1. N_2O≡Si• dangling bond with added S, near the Si4O5N2/Si(001) interface, within non-crystalline Si4O5N2, 1.9 Å from interface no. 1: DFT (r2SCAN) (remark: one site in one model; the site was built around H, so may be tight; a lower structure may be missing; not checked against measurements) passivation reaction energy (negative if exothermic) exchanging atoms with orthorhombic S8 (Fermi level at mid-gap of Si) -0.55 eV, passivation ΔE (exothermic negative) for reaction with H2S giving off H2, Fermi level at gap center of silicon -0.27 eV
2. oxygen-vacancy–sulfur complex near the interface of an amorphous HfO2 film on amorphous InGaZn4O7, within non-crystalline InGaZn4O7, 0.6 Å from interface no. 1: HISS (remark: one site in one model; a nearby site is lower; a lower state of another sort isn't counted; includes a wider rearrangement of the stack; a lower structure may be missing; the passivant doesn't stay bonded at the defect; an unsure charge correction; not checked against measurements) energy of the passivation reaction exchanging atoms with orthorhombic S8 (negative if exothermic), Fermi energy at mid-gap of amorphous InGaZn4O7 -2.99 eV, energy of the passivation reaction with H2S that releases H2 (negative = exothermic), E_F at midgap of amorphous InGaZn4O7 -2.49 eV